Simulation summary

(101)-oriented ordered Sr₀.₅Ba₀.₅H₂ surface (#123), 14.1 Å film by r2SCAN (remark: doubtful: it includes the strain energy of another functional's geometry) -> specific surface energy 0.3 J/m²
(112̄0)-oriented MgBC surface (#187), 5.7 Å film by PBE+D3(BJ) (remark: doubtful: it includes the strain energy of another functional's geometry) -> specific surface energy 2.1 J/m²
delafossite PdCoO2 (R-3m), (11-20) surface, 4.2 Å film by PBEsol -> specific surface energy 1.7 J/m²
MgHf2O5 (Cmcm), (001) surface, 10.4 Å film by PBE (remark: doubtful: it includes the strain energy of another functional's geometry) -> specific surface energy 1.7 J/m²